DFT results

formula; space group; theory; remark; result
CuPdAu7; P-31c, no. 163; LDA; -; density of states within about 0.4 eV of the Fermi level 0.330 states/eV per atom
PbSi4C7; Amm2, no. 38; mBEEF; doubtful; density of states within about 0.4 eV of the Fermi level 0.281 states/eV per atom
CrPt5; Pm, no. 6; vdW-DF-C09; -; "density of states within about 0.4 eV of the Fermi level 1.264 states/eV per atom; largest spin moment on one atom 2.581 μB"
NiPdSi2O8; Imm2; TM; doubtful: the average over energy may be far from the value at the Fermi level itself, and can even change the other way; density of states within about 0.4 eV of the Fermi level 0.222 states/eV per atom